Task: estimate the rev-vdW-DF2 result for the reaction Rh(EtCp)(chd)* → Rh(EtCp)* + chd* on Rh(111) precovered with 10.2 H per nm² (1.57 nm² cell, chd: 1,3-cyclohexadiene) (remark: this method missed its lab check on clean surfaces' barriers; DFT didn't follow the whole path; it binds differently on the clean surface).
Answer: coverage-induced shift of the transition-state energy from its clean-surface value, both relative to the gas phase 0.33 eV

Q: What does RPBE//rev-vdW-DF2 give for the elementary step NH₃(ad) → NH₂(ad) + H(ad) on acac-modified Ru(101̄5) (ligand density 1.8 nm⁻²) (1.69 nm² cell, acac: acetylacetonate) (remark: the clean surface's cell may differ in width)?
A: The coverage-induced shift of the transition-state energy from its clean-surface value, both relative to the gas phase is 0.32 eV.

Q: What does optB88-vdW//rev-vdW-DF2 give for the surface reaction CH₃CH(CH₃)OH* → CH₃C(CH₃)OH* + H* over Ir(111) at a Me-amd coverage of 2.5 per nm² (1.61 nm² cell, Me-amd: N,N'-dimethylacetamidinate) (remark: the same calculation in rev-vdW-DF2 missed its lab check on clean surfaces' barriers; it binds differently on the clean surface; the clean surface's cell may differ in width)?
A: The coverage-induced shift of the transition-state energy from its clean-surface value, both relative to the gas phase is 0.22 eV.

Q: What does r2SCAN+rVV10//rev-vdW-DF2 give for the surface reaction CH₃CH₂OH(ads) → CH₃CH₂O(ads) + H(ads) on Cp-covered Mo(110) (2.3 Cp nm⁻²) (1.75 nm² cell) (remark: the same calculation in rev-vdW-DF2 missed its lab check on clean surfaces' barriers; the clean surface's cell may differ in width)?
A: The coverage-induced shift of the transition-state energy from its clean-surface value, both relative to the gas phase is 0.21 eV.